Computed values

r2SCAN+rVV10//rev-vdW-DF2 run on SiH3N(CH3)2/IrSi(011) (b < a < c setting, Si-terminated) with 7.6 Si/nm² preadsorbed, 1.57 nm² cell (remark: the same calculation in rev-vdW-DF2 missed its lab check on clean surfaces) finished: surface binding energy of the adsorbate, E_b (negative if bound) = -1.09 eV
r2SCAN on PBEsol geometries run on CW (P-6m2), random substitution of tungsten by tantalum, 2.9 per 100 lattice sites, or 6% of the W sites finished: rough proportion of the projected density of states (PDOS) at the Fermi energy due to tungsten = 80 %, rough proportion of the projected density of states (PDOS) at the Fermi energy due to carbon = 14 %, rough proportion of the projected density of states (PDOS) at the Fermi energy due to tantalum = 7 %
HSE06 hybrid DFT run on 2H-AlN, complex of Y at the Al position and C at the N position, charge 0, spin 1/2, about C3v symmetry, nucleus: Al with 4 N at 1.89 to 1.95 Å, 7.15 Å from the atom with the most spin finished: quadrupole coupling constant C_Q(²⁷Al) = 3.77 MHz, η_Q = 0.00, ∫(ρ↑ − ρ↓) dV over the atom's Voronoi cell = 0.001 electrons, spin-up minus spin-down p occupation in the atom's PAW sphere = 0.001 electrons
r2SCAN+rVV10 run on Zn0.67Mg0.33O, layered hexagonal, buckling suppressed by constraint, Be dopant on 4.17% of cation sites, stress-free, one quasi-random Zn30Mg16Be2O48 cell (remark: not checked against measurements) finished: energy relative to the wurtzite-type (B4) structure = 58.4 meV per formula unit
r2SCAN+rVV10 run on one P atom on a free-standing hexagonal BN monolayer with one N atom and its three nearest neighbours removed and the 6 atoms at the pore edge replaced by O, at the transition state for passing through finished: distance d from the membrane midplane = 0.04 Å, Bader charge on P = -0.01 e, PAW-sphere magnetic moment of P = 0.43 μB, shortest distance between the guest P and the O atoms of the sheet = 2.58 Å, shortest distance between the guest P and the B atoms of the sheet = 2.96 Å, displacement of the most displaced sheet atom = 0.62 Å
HSE06 hybrid DFT run on oxygen interstitial defect in a-In-Ga-O, In/Ga = 3/1, at a site where it rests at charge 0 as a peroxide ion, with O bonded to In at 2.11 Å, In at 2.13 Å, and O bonded to In at 2.12 Å, Ga at 2.14 Å (remark: a learned potential made the glass; not checked against measurements, and a related check on crystals missed; a single hole may be bound too weakly; one site in one model; includes a lasting rearrangement of the glass) finished: U_eff = -0.40 eV
r2SCAN+rVV10 run on hydroxylated monoclinic ZrO2(001), with 7.5 bridging OH per nm², band of the symmetric Zr-O stretch of OH bonded to Hf and two Zr (one mode per cell) at the reacting site after the step O-H* + HfCl4 → O-HfCl3* + HCl, 1.1 nm² cell (remark: not checked against measurements; the product may have lower forms; less sure, as it couples to atoms that were held) finished: infrared intensity I_⊥ (per cell, field perpendicular to the surface plane) = 9.6 km/mol
harmonic transition-state theory on rev-vdW-DF2 run on reaction Al(Me-amd)I2* → Al(Me-amd)I* + I* on Al/Cu-terminated η2-CuAl(001) (axes b < c < a), Me-amd: N,N'-dimethylacetamidinate (remark: this method missed its lab check on barriers) finished: log10 k_fwd (s⁻¹) at 200 °C = 10.8, log10 k_fwd (s⁻¹) at 300 °C = 11.0, log10 k_fwd (s⁻¹) at 400 °C = 11.2, log10 of the reverse rate coefficient in s⁻¹ per surface site at 300 °C, for unit coverages of the reacting species = 9.0, log10 of the probability of reaction per surface impingement from the gas at 300 °C = 0.0
r2SCAN meta-GGA run on cubic InP (F-43m), complex of H in an interstitial position and S at the P position, in its lowest form at each charge (remark: the pair may not be bound) finished: minimum principal component of the elastic dipole tensor, charge state +2, Fermi level at the valence band maximum (positive for expansion) = 6.7 eV, elastic dipole P_mid (intermediate eigenvalue, positive for outward expansion of the crystal), charge +2, E_F = VBM = 7.0 eV, largest principal value of the elastic dipole tensor in charge state +2 with the Fermi level at the VBM (positive for lattice expansion) = 9.7 eV
optB88-vdW//rev-vdW-DF2 run on the reaction Rh(hfac)(CO)2* + O* → Rh(hfac)(CO)* + CO2* on Rh(111) precovered with 7.6 O per nm², 1.57 nm² cell, hfac: hexafluoroacetylacetonate (remark: the same calculation in rev-vdW-DF2 missed its lab check on clean surfaces' barriers; the layer rearranges into a higher form than its reference, and a lower one may exist; the layer has a lower arrangement that the search missed; the search may have missed a lower arrangement of the layer; the barrier may be too low, as DFT didn't follow the whole path; DFT didn't follow the whole path) finished: activation barrier from reactants adsorbed at infinite separation = 1.32 eV
r2SCAN on HSE06 geometries run on h-BN (P6_3/mmc), complex of Mg at the B position and C at the B position, at the measured lattice, charge +1, spin 1/2, about C1 symmetry, nucleus: N with 3 B at 1.45 to 1.46 Å, 2.41 Å from the atom with the most spin finished: ∫(ρ↑ − ρ↓) dV over the atom's Voronoi cell = 0.040 electrons
rev-vdW-DF2 run on reaction Cu(P(CH3)3)(acac)* + O* → Cu(P(CH3)3)* + CH3C(O)2CHC(CH3)O* on Cu(111), acac: acetylacetonate (remark: this method puts whole depositions too far uphill) finished: reaction energy for separately adsorbed reactants and products = 0.63 eV